[optPBE-vdW] TiCoGe2 (titanium cobalt germanide) (P4/nmm), (100) surface, thickness t = 5.5 Å (remark: doubtful: it includes the strain energy of another functional's geometry): specific surface energy = 1.8 J/m2
[HSE06 hybrid DFT] Mg3Zn4O7 (magnesium zinc oxide) (C2/m), neutral Mg-on-Zn antisite (Mg_{Zn}) (site 1 of 2), 42-site supercell: theoretical widest DOS gap near the Fermi level EF = 4.164 eV, theoretical occupied-unoccupied gap = 4.164 eV
[HSE06 hybrid DFT] RhBi4 (P4/nbm), (110) surface, 13.3 Å film (remark: doubtful: it includes the strain energy of another functional's geometry): specific surface energy = 0.5 J/m2
[r2SCAN meta-GGA] TiNi9Sb2 (titanium nickel antimonide) (P4/mmm), neutral Ti vacancy (V_{Ti}), 48 atoms per supercell, pure elements as reference: E_f = 3.4 eV
[PBEsol+U] AmOCl (101) surface (P4/nmm), thickness t = 13.6 Å: largest atomic spin magnetic moment = 5.352 μ_B
[PET-MAD-S 1.6 (machine-learned potential)] La2Pt3HfGe4 (P-4m2): formation energy per atom = -1.0 eV per atom
[r2SCAN meta-GGA] Hf2GaBi3 (P-4m2), neutral Bi vacancy (5-fold site), 24-atom cell, from the pure elements: E_f = 2.4 eV
[HSE06 hybrid DFT] In2PSb (Ima2): theoretical occupied-unoccupied gap = 0.071 eV